m-O2Zr, Fe on the Zr site, charge +2, spin 3, about C1 symmetry, nucleus: Zr with 7 O at 2.04 to 2.28 Å, 3.13 Å from the atom with the most spin by DD-PBE0 on HSE06 geometries (remark: not checked against measurements) => e²qQ/h (⁹¹Zr) -22.1 MHz